DFT results

pristine Ni(111), ordered monolayer of the amine C6H7N (R-NH2 → RNH2*, R = phenyl), 3.21 molecules/nm², 1 per cell by rev-vdW-DF2 (remark: this kind of calculation missed its lab check; such tilts were far too large) -> tilt angle of the tails relative to the surface normal 48 °